According to HSE06, the Ge$_{\mathrm{La}}$ defect in A-La$_2$O$_3$ (spin-polarized, total moment 0 μB at charge state -1 and 1 μB at charge state -2) (remark: one charge is never the lowest (negative U); one vibration describes it poorly; from an extrapolated curve; such values missed their lab check) has a Huang–Rhys factor in charge state -2, starting from the geometry of charge state -1 of 97.
At the ωB97M-V/C-PCM//B3LYP-D4 level, the H$_3$PO$_4$-assisted Ge-Si hydrolysis step in aqueous etching of SiGe (modeled by the GeH(SiH$_3$)(OH)-SiH$_3$ cluster) (3 further explicit H2O molecules, [etchant] 1 M, other than the lowest path found, dissociative pathway) (remark: this method missed its lab check; ωB97M-V's barriers for Ge and SiGe are far above those from measured etch rates) shows a Gibbs free energy barrier at 25 °C (largest rise from the reactants or any preceding minimum) of 198.7 kJ/mol.
At the r2SCAN+rVV10 level, Co diffusion along the coincidence interface of Cu(111) with two sheets of 2H-MoS2 (coincidence-site match of 19:12 surface cells, θ = 6.6°, MoS$_2$ strain -0.2%, -0.2%) (remark: the same calculation in r2SCAN missed its lab check; an idealized interface) shows a relative energy of substitutional Co, referenced to the most stable Co state there of 0.00 eV, a relative energy of the substitutional Co–vacancy pair on Cu sites, referenced to the most stable Co state there of 0.39 eV and an energy penalty for Co as an interstitial or interstitialcy relative to its most stable state there of 0.39 eV.
According to HSE06, an O-vacancy–N complex near the interface of SiO$_2$ on the basal polar faces of 4H-SiC (0.9 Å into the a-SiO$_2$ from interface 1, (0001) Si face of 4H-SiC in contact with SiO$_2$) (remark: one site in one model; not checked against measurements) has an energy required to remove the N atom to a free neutral atom at fixed defect charge 0 of 5.08 eV, an energy required to remove the bound N as a free atom when the Fermi level lies at the 4H-SiC valence band maximum (VBM) of 4.39 eV, an E$_b$ vs. free N atom (E$_F$ = E$_v$ + E$_g$/2 in 4H-SiC, > 0 if bound) of 5.55 eV and a N binding energy relative to the gas-phase atom (positive when bound, electron chemical potential at the 4H-SiC CBM) of 7.12 eV.